Computed values

rev-vdW-DF2 predicts that a germanium-for-indium substitution (GeIn) in hexagonal InZnHf$_4$C$_2$ [P$\bar{6}$m2, hexagonal] (1 of 4 replaced) (remark: doubtful: it includes the strain energy of another functional's geometry) has a substitution energy E$_{sub}$ of -0.34 eV. MACE-MPA-0 (machine-learned potential) gives monoclinic ZnAgAu$_6$Ba$_2$ [C2/m, monoclinic] (remark: doubtful) an E$_{form}$ of -0.43 eV/atom. GGA-PBEsol gives a strontium-for-barium substitution (SrBa) in cubic Ba$_4$LiSb$_3$O$_{12}$ [Im$\bar{3}$m, cubic] (1 of 8 replaced) a theoretical max. energy gap near E$_F$ of 1.835 eV and a theoretical energy gap between occupied and unoccupied states of 1.835 eV. PET-MAD-S 1.6 (machine-learned potential) predicts that Ta2MoO6 [P42/mnm] has a G$_{Hill}$ of 112.1 GPa, a Young's modulus E in the Hill approximation of 289.8 GPa, a single-crystal elastic constant C11 of 313.6 GPa, a single-crystal elastic constant C12 of 231.2 GPa, a single-crystal elastic constant C13 of 150.1 GPa and a single-crystal elastic constant C33 of 406.8 GPa. HISS predicts that tetragonal Al$_2$BaTe$_4$(100) [P4/nbm, tetragonal] (film thickness 8.4 Å) has an ionization potential (IP) of 6.38 eV. r²SCAN+D3(BJ) gives a neutral native magnesium interstitial (Mg$_\text{i}$) in tetragonal SnInMg$_{14}$ [P4/mmm, tetragonal] (32 atoms per supercell, pure elements as reference) an energy of formation of 2.19 eV. r²SCAN predicts that TiMoAl6 [P4/mmm] has an a-axis length of 3.794 Å and a c of 8.413 Å. optB88-vdW gives a neutral C vacancy in Nb2WCN2 [P-6m2] (24-atom cell) a D(E) averaged from about 0.4 eV below to about 0.4 eV above E$_F$ of 0.399 states/eV per atom.